DFT results

Within HSE06, a vacancy of O in theta-Al2O3 [C2/m] (charge +1, spin 1/2, on the O site with 3 Al at a mean 1.83 Å, about Cs symmetry, nucleus: O with 4 Al at 1.84 to 1.99 Å, 4.19 Å from the atom with the most spin) (remark: this charge is never the stable one) is found to have a principal component of A(¹⁷O) with the smallest absolute value of -19.3 MHz, an intermediate-magnitude principal value of the ¹⁷O hyperfine tensor of -19.3 MHz, a ¹⁷O HFC principal value Aii (greatest in magnitude) of -29.1 MHz and a core-polarisation term of the isotropic ¹⁷O HFCC of 2.11 MHz.
the reaction Sc(Me-amd)Cp2(g) + Al(N(CH3)2)3(g) → ScAl(s) + 3 CH3NCH2(g) + 6 C2H2(g) + 2 HCN(g) + 4 H2(g) (Me-amd: N,N'-dimethylacetamidinate) was studied in r2SCAN+rVV10//rev-vdW-DF2 (remark: this method missed its lab check, putting depositions too far uphill), where its ΔE_elec of reaction equals 26.12 eV, its Gibbs free energy of reaction at 200 °C and 1 bar partial pressure of each gas equals 14.85 eV, its Gibbs free energy of reaction at 300 °C and 1 bar partial pressure of each gas equals 12.87 eV and its Gibbs free energy of reaction at 400 °C and 1 bar partial pressure of each gas equals 10.87 eV.
Substitutional Cr on the C site in 4H-SiC (4H, C(k) site, q = +1, 3 unpaired electrons, off-center Cr resembling an interstitial-vacancy pair, phonon-carrier scattering neglected, defect concentration 1×10²⁰ cm⁻³) was studied in PBEsol (partly with r2SCAN force constants) + T-matrix and Boltzmann transport (remark: the same calculation in r2SCAN missed its lab check on dopants that give free carriers; the defect's scattering is probably a little low; leaves out scattering by the defect's spin or reorientation; from a small supercell, whose images affect the defect strongly), where its average phonon-defect relaxation rate 1/τ at 2 THz, force-constant change only equals 0.84 ns⁻¹, its average phonon-defect relaxation rate 1/τ at 3 THz, force-constant change only equals 7.2 ns⁻¹, its average phonon-defect relaxation rate 1/τ at 4 THz, force-constant change only equals 77 ns⁻¹, its average phonon-defect relaxation rate 1/τ at 6 THz, force-constant change only equals 90 ns⁻¹, its average phonon-defect relaxation rate 1/τ at 8 THz, force-constant change only equals 170 ns⁻¹ and its average phonon-defect relaxation rate 1/τ at 12 THz, force-constant change only equals 160 ns⁻¹.
Within B2GP-PLYP-D3(BJ)//ωB97X-D3(BJ), the reaction GeF2(NH2)(g) + e⁻ → GeF(NH2)⁺(g) + F(g) + 2e⁻ (remark: not checked against measurements) is found to have a 0 K thermochemical threshold energy of 12.76 eV.
a two-atom system of uncharged Kr and Bi in free space (lowest state found, repulsive part of V(R), classical collision of moving Bi with stationary Kr, lab-frame projectile energy) was studied in scalar-relativistic r2SCAN (remark: not checked against measurements), where its −(1/N)(dE/dx)_n at E = 349 eV equals 825 eV Å², its −(1/N)(dE/dx)_n at E = 1048 eV equals 1540 eV Å², its −(1/N)(dE/dx)_n at E = 3494 eV equals 2880 eV Å² and its −(1/N)(dE/dx)_n at E = 10482 eV equals 4690 eV Å².
Within transition-state theory on HSE06-D3(BJ)//r2SCAN+rVV10, the reaction O-H* + MoCl5 → O-MoCl4* + HCl at a full inhibitor layer of ethanol (bound by EtOH + OH* → C2H5O* + H2O; 5.6 per nm²), less one molecule per cell, on Cu2O(100) surface bearing 5.6 bridging OH groups per nm², representing the native oxide of copper (lateral cell area 1.43 nm², under 10 Pa of gas) (remark: not checked against measurements; an unconfirmed saddle; with estimated vibrations) is found to have a log10 of the rate constant from the adsorbed state in s⁻¹ at 400 °C of 5.5.
Within RPBE//rev-vdW-DF2, the reaction Rh(acac)3* → Rh(acac)2* + acac* on Rh(111) precovered with 10.2 Si per nm² (1.57 nm² cell, acac: acetylacetonate) (remark: the saddle is mainly another motion than the bond's breaking; the reactant is unbound in this method, so this means little) is found to have a transition-state energy relative to the adsorbed reactant of 0.22 eV.
The complex formed by the H interstitial and substitutional Sc on the Hf site in monoclinic HfZrO4 [Pc] (polar orthorhombic phase, Hf and Zr in alternate (001) planes, charge +1, C1 symmetry, atom: the defect's H, with 1 O, 1 Sc and 1 Zr as neighbours) was studied in r2SCAN, where its H···A distance (A = nearest acceptor faced by O–H, here O) equals 1.87 Å, its donor–acceptor distance d(O···O) for the closest acceptor faced by O–H equals 2.7 Å and its angle at H between the donor O and the nearest acceptor (O) that the O-H group faces equals 141 deg.
An O atom (bonded to 3 Ga; to 1 In and 2 Ga without the defect; 4.00 Å from the defect) at an O vacancy holding one H (charge +1; as H on metal; the missing O was bonded to 3 In and 1 Ga; nearest metals In at 1.9 Å, In at 2.5 Å, In at 2.6 Å, Ga at 2.7 Å and Zn at 3.0 Å) in a-InGaZnO (In:Ga:Zn = 1:2:1) was studied in r2SCAN (remark: such values missed their lab check; a learned potential made the glass; includes a lasting rearrangement of the glass), where its ¹⁷O C_Q equals 5.09 MHz and its quadrupolar asymmetry parameter ηQ equals 0.61.
Within HISS, one added water molecule (whole or as two hydroxyls) in amorphous In-Zn oxide (In:Zn = 1:5) (at a site beside a void where it rests at charge 0 as two hydroxyls, with O bonded to Zn at 1.97 Å, Zn at 2.07 Å, Zn at 2.10 Å, and O bonded to Zn at 1.94 Å, Zn at 2.01 Å, In at 2.21 Å, Fermi level at the conduction band minimum, against water vapour) (remark: a learned potential made the glass; not checked against measurements, and a related check on crystals missed; without dispersion; one site in one model) is found to have a formation energy in charge state 0 of -1.56 eV.
the H-MoSTe/MoSe2 van der Waals bilayer with AbA CbC stacking (Janus monolayer on top, ordered Te-Mo-S upward) (site order bottom to top, uppercase = anion, coherently strained layers) was studied in rev-vdW-DF2 (remark: not checked against measurements), where its Ev vs. top-surface vacuum level equals -6.172 eV and its conduction band minimum relative to the top vacuum level equals -5.402 eV.
rutile-structured TiO2 with Ti-site co-substitution of 2 La and 1 W per 8-f.u. supercell (stress-free P1 cell, most stable atomic arrangement found, axes from the ideal rutile unit cell (a ≤ b)) was studied in LDA (remark: the same calculation in PBEsol on the r2SCAN+rVV10 structure missed its lab check; the rutile cell is partly reconstructed), where its clamped-ion permittivity ε∞,a equals 5.16, its electronic dielectric constant ε∞ along b equals 5.04 and its ε∞ along c equals 5.43.
Within rev-vdW-DF2 on r2SCAN+rVV10 geometries, one Ni atom on a free-standing 1H-WSe2 monolayer with a top-bottom Se vacancy pair at the closest possible separation (remark: the same calculation in r2SCAN+rVV10 missed its lab check) is found to have a maximum binding energy over all sites, relative to the free atom (positive = bound) of 4.15 eV, an ETS − E_free atom for penetration through the sheet of -2.22 eV, a ΔE_min (ref. adatom on pristine sheet) of -1.37 eV and an energy of the penetration transition state referenced to the adatom on the pristine sheet of 0.56 eV.
Within rev-vdW-DF2//r2SCAN+rVV10, the reaction SiHSiH3(g) + H* → SiH2(SiH3)* (insertion in a surface bond) at a surface Sn atom next to Ge on Ge(001)-2x1:H (2.56 nm² surface cell) (remark: not checked against measurements; a structure isn't fully relaxed) is found to have a reaction energy ΔE, separated reactants → product of -2.98 eV.
the reaction BF2Br(g) + e⁻ → BFBr⁺(g) + F(g) + 2e⁻ was studied in r2SCAN-D4//ωB97X-D3(BJ) (remark: not checked against measurements), where its 0 K thermochemical threshold energy equals 14.85 eV.
Within ωB97X-D3(BJ), gaseous BH(NMe2)⁻ (singlet, anion of: (dimethylamido)hydridoboron) (remark: the ion is at best metastable) is found to have a zero point energy (ZPE) of 2.503 eV.
Within transition-state theory on r2SCAN+rVV10, an isolated Ir adatom on Cu(110) under 1.5% biaxial compressive strain (remark: not checked against measurements; a lower route may have been missed; the adatom is metastable, as it's lower once it enters or rearranges the surface) is found to have a single-path hopping rate in the second most favourable direction at 25 °C of 1.2e-28 s⁻¹, a single-path hopping rate in the second most favourable direction at 100 °C of 1.7e-20 s⁻¹, a single-path hopping rate in the second most favourable direction at 250 °C of 3.2e-11 s⁻¹ and a single-path hopping rate in the second most favourable direction at 400 °C of 4.6e-06 s⁻¹.
The reaction Ru(tmm)(CO)3 → C7H5O3Ru* + H* (by C-H scission; Ru(tmm)(CO)3 = tricarbonyl(trimethylenemethane)ruthenium) at a full inhibitor layer of ethanol (bound by EtOH → C2H5O* + ½ H2; 5.4 per nm²) on pristine Co(0001) (lateral cell area 1.47 nm², under 10 Pa of gas) was studied in transition-state theory on r2SCAN+rVV10 (remark: not checked against measurements; an unconfirmed saddle; assumes that the H is carried off; the inhibitors move aside, over an unknown barrier; with estimated vibrations), where its log10 of the net turnover frequency in s⁻¹ at 150 °C, neglecting competing reactions equals -12.0, its log10 of the net turnover frequency in s⁻¹ at 250 °C, neglecting competing reactions equals -10.0 and its log10 of the net turnover frequency in s⁻¹ at 350 °C, neglecting competing reactions equals -8.7.
The reaction MoCl5 → MoCl4* + Cl* at a full inhibitor layer of p-toluidine (bound by toluidine → C7H8N* + ½ H2; 2.0 per nm²) on pristine W(110) (lateral cell area 1.48 nm², under 10 Pa of gas) was studied in transition-state theory on rev-vdW-DF2//r2SCAN+rVV10 (remark: not checked against measurements; each molecule is taken to wait as the bound ion; the adsorbed precursor is ionized, so this holds only at about one per cell; the inhibitors move aside, over an unknown barrier; with estimated vibrations), where its Arrhenius activation energy of the reaction from the adsorbed state at 400 °C equals 2.84 eV, its log10 of the rate constant from the adsorbed state in s⁻¹ at 400 °C equals -9.9 and its log10 of the site-normalised forward rate (s⁻¹) at 400 °C, reverse step neglected equals -9.9.
Within rev-vdW-DF2, AlH2Cp adsorbed on Al/Rh-terminated RhAl(110) (remark: some starts fell apart, so it may be short-lived) is found to have an internal Al-C bond length of the adsorbate of 2.23 Å and a largest Al-H bond length inside the adsorbate of 1.98 Å.
Within PBEsol + non-self-consistent spin-orbit coupling on rescaled r2SCAN geometries, a freestanding 3.02 nm thick membrane with (0001) surface orientation, made of hexagonal MoP [P-6m2] (19-layer slab, Mo-terminated on both sides) is found to have a Fermi-level DOS per atom of 0.538 states/(eV atom).
Substitutional Ti on the Al site in cubic NiAl [Pm-3m] (chemical potentials bounded by the elemental phases or spontaneous vacancy formation, competing compounds not considered) was studied in r2SCAN (remark: not checked against measurements), where its solution energy of Ti under Ni-rich conditions, relative to bulk Ti equals -0.92 eV and its solution energy of Ti under Al-rich conditions, relative to bulk Ti equals 0.14 eV.
Within RPBE//rev-vdW-DF2, the reaction Ru(dmbd)(CO)3* + O* → Ru(CH3C(CH2)C(CH2)CH2)(CO)3* + OH* on Ru(10-15) (dmbd: 2,3-dimethylbutadiene) (remark: the barrier may be too low, as DFT didn't follow the whole path; a much lower path may exist) is found to have an ETS − EIS, with the reactants adsorbed separately as the initial state of 2.63 eV.
The reaction InBr* + F* + SiBr4(g) → InBr2* + SiFBr3(g) at a top In atom (originally bonded to 3 O and 3 F) on fluorinated bixbyite In2O3(111), with 3.4 F per nm² (1.78 nm² cell) was studied in HSE06-D3(BJ)//r2SCAN+rVV10 (remark: not checked against measurements; a state may be metastable), where its reaction energy of the ligand's uptake equals -1.12 eV.